| formula | space group | system | theory | remark | substitutional energy [eV] |
|---|---|---|---|---|---|
| Zn2Au2YMg | P-3m1 | Ga on the Zn site (GaZn), 1 in 12 | GGA-PBEsol | - | -0.3 |
| In4Au3La | P4/mmm | Pd on the Au site (PdAu) (5-fold site), 1 in 12 | PET-OMat-S (machine-learned potential) | - | -0.3 |
| Al2Mo5Ti | P-4m2 | Cd on the Al site (CdAl), 1 in 8 | vdW-DF2 | doubtful: it includes the strain energy of another functional's geometry | 2.6 |
| ZnRhScMg | F-43m | Pt on the Rh site (PtRh), 1 in 8 | vdW-DF-cx | - | -1.0 |
| Ga3NiRh2 | P4/mmm | Zn on the Ga site (ZnGa) (14-fold site), 1 in 12 | LDA | doubtful: it includes the strain energy of another functional's geometry | 0.1 |
| Zn2HgCd4S7 | Cm | Sb on the S site (SbS) (site 3 of 7), 1 in 21 | GGA-PBEsol | - | 2.7 |
| CdSr2O3 | Imm2 | Hg on the Cd site (HgCd), 1 in 5 | PET-OMAD-S (machine-learned potential) | - | 1.1 |
| gamma-Ti3O5 | C2/c | Cr substituting for Ti (site 2 of 2), 1 in 12 | r²SCAN | doubtful: the cells may be in different spin or electronic states, so their differences needn't come from the stated change | 1.7 |
| Cu2SrAsSb | P4/nmm | Sn on the Sb site (SnSb), 1 in 8 | HSE | - | 0.8 |
| beta-W-type InNb3 | - | Al on the In site (AlIn), 1 in 8 | GGA-PBEsol | - | -0.7 |
| AlGaPt2Sr | I-4m2 | Ni on the Pt site (NiPt), 1 in 10 | GGA-PBEsol | - | 1.3 |
| YMnCo4 | F-43m | Re substituting for Mn, 1 in 4 | MACE-MPA-0 (machine-learned potential) | - | 1.0 |